In₂GaSb₃ [P3m1], indium-site tin (Sn_{In}) (site 1 of 2), site fraction 1/8 by PBEsol -> electronic DOS in a window of about ±0.4 eV centered on the Fermi energy 0.138 states/eV per atom
Hf₂Zr₂TiN₅ [R3m] by PBEsol -> electronic DOS in a window of about ±0.4 eV centered on the Fermi energy 0.324 states/eV per atom